First-principles data

CrB-type YSi, Zr_Y defect, 1-in-16 replacement by DFT (PBEsol) -> average DOS within approximately ±0.4 eV of the Fermi level 0.533 states/eV per atom
MgY2Rh3 in P-3m1, Pd substituting for Rh (next to 4 Mg and 4 Y), 1 in 18 by DFT (PBEsol) -> average DOS within approximately ±0.4 eV of the Fermi level 0.351 states/eV per atom
Ga2Mo2C in P63/mmc by SOGGA -> average DOS within approximately ±0.4 eV of the Fermi level 0.422 states/eV per atom
SnNiSb in Pmn21 by DFT (PBEsol) -> average DOS within approximately ±0.4 eV of the Fermi level 0.369 states/eV per atom